Calculated properties

With HSE06@PBE, we obtain for Ga8SeS7 (P3m1) (at 0.5 GPa) a calculated Eg^dir of 2.377 eV. Calculations on HfZrSi2O8 (Amm2) with DFT-r2SCAN yield a formation energy of -2.90 eV per atom. Calculations on SrSc2ZrO6 (R32) with MACE-MPA-0 (machine-learned potential) yield a formation energy of -3.34 eV per atom. Calculations on Ag5InSnSb (Pmm2) (-3% biaxial strain in the (001) plane) with DFT (LDA) yield an atomic volume of 19.0 Å3/atom. With PBE+D3(BJ), we obtain for BiSb3S2Te4 (R3m) (-1.2% biaxial strain in the (001) plane) an atomic volume of 28.8 Å3/atom. Calculations on In2AlNSb2 (P3m1) with rSCAN yield a density of states within about 0.2 eV of the Fermi energy of 0.173 states/eV per atom. Calculations on B13Ge2 (R-3m) with RPBE yield a density of states within about 0.4 eV of the Fermi energy of 0.132 states/eV per atom. Calculations on WHfS2Te2 (P-6m2) (-1% biaxial strain in the (0001) plane) with rev-vdW-DF2 (remark: doubtful) yield a cell length c of 13.17 Å.